Simulation summary

Crystal	Symmetry	Method	Density of states within about 0.4 eV of the Fermi energy [states/eV per atom]	Mixing enthalpy with respect to Immm Ca2Pd2Zn and Immm Ca2Ag2Zn [meV atom⁻¹]
Ca4AgPd3Zn2	C2	r2SCAN meta-GGA	0.431	3.13